Task: estimate the DFT (PBEsol) result for SnInAu2(100) in #31 (8.1 Å thick film).
Answer: average nearest-neighbor distance 2.788 angstrom, z_max − z_min of the slab's atomic positions 6.138 angstrom and shortest interatomic contact 2.780 angstrom

Q: What does DFT (PBEsol) give for In2BAs3(100) in #44 (5.9 Å thick film)?
A: The average nearest-neighbor distance is 2.255 angstrom, the z_max − z_min of the slab's atomic positions is 4.515 angstrom and the shortest interatomic contact is 2.021 angstrom.

Q: What does DFT (PBEsol) give for platinum digermanide(100) in #58 (11.5 Å thick film)?
A: The average nearest-neighbor distance is 2.455 angstrom, the z_max − z_min of the slab's atomic positions is 10.58 angstrom and the shortest interatomic contact is 2.442 angstrom.

Task: estimate the DFT (PBEsol) result for LiNaSb2Se4(010) in #8 (5.7 Å thick film).
Answer: average nearest-neighbor distance 2.602 angstrom, z_max − z_min of the slab's atomic positions 3.254 angstrom and shortest interatomic contact 2.518 angstrom

Q: What does DFT (PBE) give for beta-Sn-type indium antimonide(100) (11.9 Å thick film)?
A: The average nearest-neighbor distance is 3.079 angstrom, the z_max − z_min of the slab's atomic positions is 9.628 angstrom and the shortest interatomic contact is 3.068 angstrom.

Task: estimate the DFT (PBE) result for the (001) surface of Cu5Al in P2/m (19.0 Å film).
Answer: average nearest-neighbor distance 2.566 angstrom, z_max − z_min of the slab's atomic positions 16.89 angstrom and shortest interatomic contact 2.557 angstrom

Task: estimate the DFT (PBEsol) result for stannous fluoride(111) in #225 (16.7 Å thick film) (remark: doubtful).
Answer: average nearest-neighbor distance 2.386 angstrom, z_max − z_min of the slab's atomic positions 14.17 angstrom and shortest interatomic contact 2.297 angstrom

Task: estimate the DFT (PBE) result for the (010) surface of MgCu2O3 in Pmmn (14.3 Å film).
Answer: average nearest-neighbor distance 1.962 angstrom, z_max − z_min of the slab's atomic positions 12.40 angstrom and shortest interatomic contact 1.903 angstrom

Task: estimate the DFT (PBEsol) result for PbSi5(11-20) in #156 (4.0 Å thick film).
Answer: average nearest-neighbor distance 2.461 angstrom, z_max − z_min of the slab's atomic positions 3.136 angstrom and shortest interatomic contact 2.339 angstrom

Task: estimate the DFT (PBEsol) result for a film with its surfaces parallel to the (111) planes of In3Sc (around 13 angstroms thick, outermost indium swapped out for aluminum).
Answer: average nearest-neighbor distance 3.048 angstrom, vertical height h between the lowest and highest atoms 10.21 angstrom and distance from a substituent to the closest unsubstituted atom of the slab 3.054 angstrom

Task: estimate the DFT (PBEsol) result for Cu2Sb-type manganese aluminum germanide(001) (11.7 Å thick film).
Answer: average nearest-neighbor distance 2.556 angstrom, z_max − z_min of the slab's atomic positions 9.473 angstrom and shortest interatomic contact 2.521 angstrom

Q: What does DFT (PBE) give for TiNbN2(11-20) in #156 (6.4 Å thick film)?
A: The average nearest-neighbor distance is 1.939 angstrom, the z_max − z_min of the slab's atomic positions is 4.867 angstrom and the shortest interatomic contact is 1.891 angstrom.

Q: What does DFT (PBEsol) give for a (111)-oriented surface of cuprite (cuprous oxide) (4.9 Å thick film)?
A: The average nearest-neighbor distance is 1.823 angstrom, the z_max − z_min of the slab's atomic positions is 3.925 angstrom and the shortest interatomic contact is 1.803 angstrom.

Q: What does DFT (PBEsol) give for NbTaO5(010) in #11 (7.7 Å thick film)?
A: The average nearest-neighbor distance is 1.863 angstrom, the z_max − z_min of the slab's atomic positions is 6.237 angstrom and the shortest interatomic contact is 1.823 angstrom.

Q: What does DFT (PBE) give for yttrium nickel borocarbide(100) in #139 (3.5 Å thick film)?
A: The average nearest-neighbor distance is 1.809 angstrom, the z_max − z_min of the slab's atomic positions is 1.935 angstrom and the shortest interatomic contact is 1.472 angstrom.

Q: What does DFT (PBE) give for corundum-type titanium(III) oxide(0001) (4.7 Å thick film)?
A: The average nearest-neighbor distance is 1.880 angstrom, the z_max − z_min of the slab's atomic positions is 2.760 angstrom and the shortest interatomic contact is 1.843 angstrom.

Task: estimate the DFT (PBEsol) result for Zn5S2Se2Te(100) in #44 (4.0 Å thick film).
Answer: average nearest-neighbor distance 2.316 angstrom, z_max − z_min of the slab's atomic positions 3.478 angstrom and shortest interatomic contact 2.235 angstrom

Task: estimate the DFT (PBE) result for C14 Laves phase Co2Ta(10-10) (4.1 Å thick film).
Answer: average nearest-neighbor distance 2.418 angstrom, z_max − z_min of the slab's atomic positions 2.796 angstrom and shortest interatomic contact 2.305 angstrom

Q: What does DFT (PBEsol) give for the (010) surface of TaNbP4 in Cm (6.5 Å film)?
A: The average nearest-neighbor distance is 2.377 angstrom, the z_max − z_min of the slab's atomic positions is 4.906 angstrom and the shortest interatomic contact is 2.171 angstrom.

Q: What does DFT (PBEsol) give for indium sulfide(0001) in #167 (8.8 Å thick film)?
A: The average nearest-neighbor distance is 2.572 angstrom, the z_max − z_min of the slab's atomic positions is 6.018 angstrom and the shortest interatomic contact is 2.510 angstrom.

Task: estimate the DFT (PBEsol) result for AlCu2Ag2(11-20) in #160 (5.6 Å thick film).
Answer: average nearest-neighbor distance 2.509 angstrom, z_max − z_min of the slab's atomic positions 4.339 angstrom and shortest interatomic contact 2.408 angstrom

Task: estimate the DFT (PBEsol) result for half-Heusler MnNiSb(110) (8.2 Å thick film).
Answer: average nearest-neighbor distance 2.460 angstrom, z_max − z_min of the slab's atomic positions 6.388 angstrom and shortest interatomic contact 2.367 angstrom

Task: estimate the PBE+D3(BJ) result for a two-dimensional crystal of MoWSe4 in #12 (number of layers: 1).
Answer: average nearest-neighbor distance 2.532 angstrom, vertical height h between the lowest and highest atoms 3.360 angstrom, lattice parameter a 3.285 angstrom and b 5.690 angstrom

Task: estimate the DFT (PBEsol) result for a film with its surfaces parallel to the (110) planes of gallium arsenide (around 10 angstroms thick, outermost arsenic swapped out for antimony).
Answer: average nearest-neighbor distance 2.462 angstrom, vertical height h between the lowest and highest atoms 8.949 angstrom and distance from a substituent to the closest unsubstituted atom of the slab 2.570 angstrom

Task: estimate the DFT (PBE) result for rutile-type iridium oxide(100) (9.1 Å thick film).
Answer: average nearest-neighbor distance 1.970 angstrom, z_max − z_min of the slab's atomic positions 8.811 angstrom and shortest interatomic contact 1.960 angstrom

Task: estimate the DFT (PBEsol) result for FeMnV2(110) in #123 (6.0 Å thick film).
Answer: average nearest-neighbor distance 2.395 angstrom, z_max − z_min of the slab's atomic positions 4.094 angstrom and shortest interatomic contact 2.332 angstrom

Task: estimate the DFT (PBEsol) result for NiPtSi2(010) in #26 (11.6 Å thick film).
Answer: average nearest-neighbor distance 2.312 angstrom, z_max − z_min of the slab's atomic positions 10.24 angstrom and shortest interatomic contact 2.262 angstrom

Task: estimate the rev-vdW-DF2 result for a two-dimensional crystal of GeBi2Te4 in #160 (number of layers: 1).
Answer: average nearest-neighbor distance 3.030 angstrom, vertical height h between the lowest and highest atoms 11.33 angstrom and lattice parameter a 4.308 angstrom

Task: estimate the DFT (PBEsol) result for the (100) surface of WMo in Cmmm (6.3 Å film).
Answer: average nearest-neighbor distance 2.592 angstrom, z_max − z_min of the slab's atomic positions 4.412 angstrom and shortest interatomic contact 2.586 angstrom

Task: estimate the DFT (PBEsol) result for AlGaZn(0001) in #166 (13.8 Å thick film).
Answer: average nearest-neighbor distance 2.552 angstrom, z_max − z_min of the slab's atomic positions 11.67 angstrom and shortest interatomic contact 2.501 angstrom

Q: What does DFT (PBEsol) give for MoTiN2O2(001) in #12 (18.9 Å thick film)?
A: The average nearest-neighbor distance is 1.843 angstrom, the z_max − z_min of the slab's atomic positions is 17.23 angstrom and the shortest interatomic contact is 1.726 angstrom.

Q: What does DFT (r2SCAN) give for the (110) surface of CuSi2N3 in Cmc21 (4.7 Å film)?
A: The average nearest-neighbor distance is 1.714 angstrom, the z_max − z_min of the slab's atomic positions is 3.416 angstrom and the shortest interatomic contact is 1.648 angstrom.